Calculated properties

Crystal; System; Functional; Remark; ⟨dNN⟩ around As [Å]; As off-center displacement [Å]; Average nearest-neighbor distance of the replaced atom in the undoped crystal [Å]; Direction-averaged linear strain of the lattice at zero stress [%]; Δc/c upon cell relaxation [%]; Basal-plane strain upon cell relaxation [%]
As-substituted γ-InSe (R3m, 3.12% As on the Se site, 5.3×10²⁰ cm⁻³); bulk layered crystal, periodic array of neutral dopants, site beside 3 In (in its layer's lower half, along z), at the undoped r2SCAN+rVV10 lattice, site symmetry 3m; r2SCAN+rVV10; "not checked against measurements; another form is close in energy, and other methods may prefer it"; 2.595; 0.16; 2.645; -0.132; -1.097; 0.350